First-principles data

With r2SCAN+rVV10, we obtain for trigonal EuMn2O8 (P-3m1) a net magnetic moment of the monolayer of 7 μB per formula unit, a layer thickness d (between outermost atomic centres) of 6.80 angstrom, a layer strain upon isolation from the bulk of -0.9 %, a layer-to-layer distance in the crystal of 4.90 angstrom and a shortest distance between atoms in adjacent layers of 3.03 angstrom.

With r2SCAN+U+rVV10, we obtain for rhombohedral CrCl3 (chromium trichloride) (R-3) a net magnetic moment of the monolayer of 3 μB per formula unit, a layer thickness d (between outermost atomic centres) of 2.67 angstrom, a layer strain upon isolation from the bulk of 0.0 %, a layer-to-layer distance in the crystal of 5.75 angstrom and a shortest distance between atoms in adjacent layers of 3.64 angstrom.

With r2SCAN+rVV10, we obtain for NbSe2 (P-6m2) (layer: kind 3 of 3) a net magnetic moment of the monolayer of 0.43 μB per formula unit, a layer thickness d (between outermost atomic centres) of 3.29 angstrom, a layer strain upon isolation from the bulk of 0.4 %, a layer-to-layer distance in the crystal of 6.36 angstrom and a shortest distance between atoms in adjacent layers of 3.60 angstrom.

Calculations on monoclinic HfTa2Te6 (C2/m) with r2SCAN+rVV10 yield a net magnetic moment of the monolayer of 1.05 μB per formula unit, a layer thickness d (between outermost atomic centres) of 3.71 angstrom, a layer-to-layer distance in the crystal of 6.83 angstrom and a shortest distance between atoms in adjacent layers of 3.90 angstrom.